First-principles data

## amorphous InGaZnO4 of low density (5.53 g/cm³), In atom (bonded to 5 O at 2.04 to 2.24 Å), defect-free, quenched sample 4
r²SCAN results
remark: such values missed their lab check, which had only other elements; a learned potential made the glass; the sign means little, as η is near 1
¹¹⁵In C_Q: -381 MHz
ηQ: 0.99

## amorphous multicomponent oxide with In, Ga and Zn cations in a mole ratio of 1:1:4, In atom (bonded to 6 O; 3.21 Å from the defect) at interstitial H (charge +1; as a hydroxyl; nearest metals In at 2.5 Å, Zn at 2.5 Å, Zn at 2.5 Å, Zn at 2.7 Å and In at 2.8 Å)
LAK on r²SCAN geometries results
remark: such values missed their lab check, which had only other elements; a learned potential made the glass; includes a lasting rearrangement of the glass
¹¹⁵In C_Q: 148 MHz